Simulation summary

When V2CS in R-3m is calculated with DFT-r2SCAN, the elastic stiffness c13 is 155.8 GPa, the elastic stiffness c33 is 375.7 GPa, the elastic stiffness c44 is 118.5 GPa, the ν<sub>VRH</sub> is 0.255, the longitudinal wave velocity of the polycrystalline aggregate is 8.062 km s⁻¹ and the v<sub>t</sub> (polycrystal) is 4.622 km s⁻¹.
When hexagonal GaTiZn in No. 187 is calculated with DFT-PBEsol, the elastic stiffness c13 is 66.42 GPa, the elastic stiffness c33 is 205.6 GPa, the elastic stiffness c44 is 95.98 GPa, the ν<sub>VRH</sub> is 0.219, the longitudinal wave velocity of the polycrystalline aggregate is 5.921 km s⁻¹ and the v<sub>t</sub> (polycrystal) is 3.553 km s⁻¹.
We ran DFT-r2SCAN on tetragonal Co<sub>4</sub>Ni<sub>15</sub>Pt in No. 123 and found that its elastic stiffness c13 is 183.7 GPa, its elastic stiffness c33 is 304.9 GPa, its elastic stiffness c44 is 149.3 GPa, its highest spin magnetic moment among all atomic sites is 2.052 μB and its ν<sub>VRH</sub> is 0.298.
When rhombohedral FeLa<sub>2</sub>O<sub>6</sub>Pd in No. 148 is calculated with DFT-PBEsol (remark: not the ground state), the elastic stiffness c13 is 95.63 GPa, the elastic stiffness c33 is 187.5 GPa, the elastic stiffness c44 is 12.85 GPa, the highest spin magnetic moment among all atomic sites is 2.697 μB, the ν<sub>VRH</sub> is 0.436 and the longitudinal wave velocity of the polycrystalline aggregate is 4.794 km s⁻¹.
We ran DFT-PBEsol on tetragonal CrPd<sub>8</sub> in No. 139 (remark: not the ground state) and found that its elastic stiffness c13 is 172.2 GPa, its elastic stiffness c33 is 246.4 GPa, its elastic stiffness c44 is 91.47 GPa, its highest spin magnetic moment among all atomic sites is 2.569 μB, its ν<sub>VRH</sub> is 0.352 and its longitudinal wave velocity of the polycrystalline aggregate is 4.946 km s⁻¹.
We ran DFT-PBEsol on ZrAgAl in P-6m2 and found that its elastic stiffness c13 is 85.21 GPa, its elastic stiffness c33 is 145.2 GPa, its elastic stiffness c44 is 66.07 GPa, its ν<sub>VRH</sub> is 0.280, its longitudinal wave velocity of the polycrystalline aggregate is 5.388 km s⁻¹ and its v<sub>t</sub> (polycrystal) is 2.980 km s⁻¹.
When MgBeZnTe3 in P3m1 is calculated with DFT-PBEsol, the elastic stiffness c13 is 28.47 GPa, the elastic stiffness c33 is 96.68 GPa, the elastic stiffness c44 is 14.98 GPa, the ν<sub>VRH</sub> is 0.313, the longitudinal wave velocity of the polycrystalline aggregate is 3.892 km s⁻¹ and the v<sub>t</sub> (polycrystal) is 2.032 km s⁻¹.
We ran DFT-PBEsol on BaNiGe2 in R-3m and found that its elastic stiffness c13 is 44.30 GPa, its elastic stiffness c33 is 105.0 GPa, its elastic stiffness c44 is 47.88 GPa, its ν<sub>VRH</sub> is 0.280, its longitudinal wave velocity of the polycrystalline aggregate is 4.311 km s⁻¹ and its v<sub>t</sub> (polycrystal) is 2.383 km s⁻¹.